{"compound": "Li2BaAu", "space_group": "R3m", "method": "r²SCAN+rVV10", "heat of formation [eV/atom]": -0.37}
{"compound": "GdCuO3", "space_group": "R-3c", "method": "HSE", "heat of formation [eV/atom]": -1.94}
{"compound": "CaRu2B2", "space_group": "I4/mmm", "method": "r²SCAN", "heat of formation [eV/atom]": -0.42}
{"compound": "Gd2Co2In", "space_group": "Cmmm", "method": "r²SCAN", "heat of formation [eV/atom]": -0.30}
{"compound": "CuTaS3", "space_group": "Pnma", "method": "r²SCAN", "heat of formation [eV/atom]": -0.92}
{"compound": "SrAu5In", "space_group": "I-4m2", "method": "r²SCAN", "heat of formation [eV/atom]": -0.49}
{"compound": "CaCd4Te5", "space_group": "P3m1", "method": "GGA-PBEsol", "heat of formation [eV/atom]": -0.56}
{"compound": "YMgCo2Ni2", "space_group": "Imm2", "method": "r²SCAN", "heat of formation [eV/atom]": -0.19}
{"compound": "Ca4TeS3", "space_group": "I4/mmm", "method": "r²SCAN", "heat of formation [eV/atom]": -2.25}
{"compound": "MgIr2B2", "space_group": "Fddd", "method": "r²SCAN", "heat of formation [eV/atom]": -0.49}
{"compound": "Sc3TeS", "space_group": "P21/m", "method": "r²SCAN", "heat of formation [eV/atom]": -1.31}
{"compound": "ZrGe2O6", "space_group": "P42/mnm", "method": "r²SCAN+rVV10", "heat of formation [eV/atom]": -2.42}